Calculated properties

When interstitial H2 in a-InGaZnO with In:Ga:Zn = 4:1:1 is calculated with DD-PBE0 (remark: a learned potential made the glass; not checked against measurements), the spread (1σ) over sites adjacent to voids in the lowest barrier for an elementary H2 diffusion step at charge 0 is 0.68 eV.

We ran r²SCAN+rVV10 on SiHCl3 on Si0.5Ge0.5(100) where every dimer has OH on its Si atom and H on its Ge atom, these alternating sides along the row (adsorbed as the whole molecule, 0.82 per square nanometre) (remark: one random arrangement of the alloy; at best metastable, as a reacted form is lower in r2SCAN+rVV10) and found that its net Bader charge of the adsorbate is 0.00 e and its vacuum level shift ΔE_vac due to adsorption is 0.21 eV.